Calculated properties

gadolinium hydride oxide (GdHO) in F-43m was studied in r²SCAN, where its magnetic moment per atom equals 0.00 μ_B/atom.
Al2VTi3N2 in P3m1 was studied in r²SCAN, where its magnetic moment per atom equals 0.00 μ_B/atom.
Within r²SCAN+rVV10, Ga3IrBa in I4mm is found to have a magnetic moment per atom of 0.00 μ_B/atom.
Within r²SCAN+U, Ti7Cr8ScF48 in P-1 (remark: the magnetic order is undecided) is found to have a magnetic moment per atom of 0.08 μ_B/atom.
PtCo4 in I4/m was studied in r²SCAN, where its magnetic moment per atom equals 1.62 μ_B/atom.
Within r²SCAN+rVV10, Sc3AsTe2 in R-3m is found to have a magnetic moment per atom of 0.00 μ_B/atom.
Within r²SCAN, CuSr15Ge16O48 in I4mm (remark: the magnetic order is undecided) is found to have a magnetic moment per atom of 0.01 μ_B/atom.
Within r²SCAN+rVV10, Sn2CaO3 in Pcca is found to have a magnetic moment per atom of 0.00 μ_B/atom.
Within r²SCAN, PtY2Ge in P2_1/m is found to have a magnetic moment per atom of 0.00 μ_B/atom.
Within r²SCANh, Al32Ge15CS16 in P-4 is found to have a magnetic moment per atom of 0.00 μ_B/atom.
Al7Ga16In8LuO48 in C2 was studied in r²SCANh, where its magnetic moment per atom equals 0.00 μ_B/atom.
Within r²SCAN, AlSiCN in Pmn2_1 is found to have a magnetic moment per atom of 0.00 μ_B/atom.